Calculated properties

DD-RSH-CAM with spin-orbit coupling predicts that PbSn2O6 in P42/mnm has a calculated DD-RSH-CAM minimum direct gap minus fundamental gap of 0.01 eV.
DD-RSH-CAM with spin-orbit coupling gives Sr3PbS4 in Pm-3m a calculated DD-RSH-CAM minimum direct gap minus fundamental gap of 0.00 eV.
DD-RSH-CAM with spin-orbit coupling gives PbAl2O4 in Ama2 a calculated DD-RSH-CAM minimum direct gap minus fundamental gap of 0.08 eV.
DD-RSH-CAM with spin-orbit coupling predicts that CuAlSeS in I212121 has a calculated DD-RSH-CAM minimum direct gap minus fundamental gap of 0.00 eV.
DD-RSH-CAM with spin-orbit coupling predicts that alpha-NbO2 in I41/a has a calculated DD-RSH-CAM minimum direct gap minus fundamental gap of 0.16 eV.
DD-RSH-CAM with spin-orbit coupling gives K2TaAsO6 in Fm-3m a calculated DD-RSH-CAM minimum direct gap minus fundamental gap of 0.05 eV.
DD-RSH-CAM with spin-orbit coupling gives Sr2PaP3 in Immm a calculated DD-RSH-CAM minimum direct gap minus fundamental gap of 0.38 eV.
DD-RSH-CAM with spin-orbit coupling gives PbTeO3 in P41 a calculated DD-RSH-CAM minimum direct gap minus fundamental gap of 0.18 eV.
DD-RSH-CAM with spin-orbit coupling gives Cs2HgSnTe4 in I-42m a calculated DD-RSH-CAM minimum direct gap minus fundamental gap of 0.65 eV.
DD-RSH-CAM gives AlVO4 in P2/c a calculated DD-RSH-CAM minimum direct gap minus fundamental gap of 0.06 eV.
DD-RSH-CAM with spin-orbit coupling gives Cu2B2SeS3 in C2 a calculated DD-RSH-CAM minimum direct gap minus fundamental gap of 0.00 eV.
DD-RSH-CAM with spin-orbit coupling gives MoSi2N4 in R3m a calculated DD-RSH-CAM minimum direct gap minus fundamental gap of 0.17 eV.
DD-RSH-CAM with spin-orbit coupling predicts that HgIn2Se4 in I-4 has a calculated DD-RSH-CAM minimum direct gap minus fundamental gap of 0.00 eV.
DD-RSH-CAM with spin-orbit coupling gives Zn3BeSe4 in P-43m a calculated DD-RSH-CAM minimum direct gap minus fundamental gap of 0.00 eV.
DD-RSH-CAM with spin-orbit coupling gives AlRhO3 in P63/mmc a calculated DD-RSH-CAM minimum direct gap minus fundamental gap of 0.11 eV.
DD-RSH-CAM with spin-orbit coupling predicts that kesterite Cu2ZnSiSe4 has a calculated DD-RSH-CAM minimum direct gap minus fundamental gap of 0.00 eV.